Computed values

GGA-PBE predicts that the (100) surface of Cd2ZnTe3 in I-4m2 (6.8 Å film) has a valence band maximum below the vacuum level of 5.23 eV.
r²SCAN predicts that the (11-20) MgCdS2 surface in R-3m (15.2 Å film) has a valence band maximum below the vacuum level of 5.32 eV.